Computed values

vacuum-separated ZrO2 (001) slab containing 2 cation layers and constructed from the monoclinic structure (space group P21/c), O → 2 F substitution, 2 per 27 Å² on each side; r²SCAN on r²SCAN+rVV10 geometries (remark: not checked against measurements; the bare film is only metastable); reaction energy ΔEr of the pristine film with HF, releasing H2O, per O replaced by 2 F (negative if favourable) -2.453 eV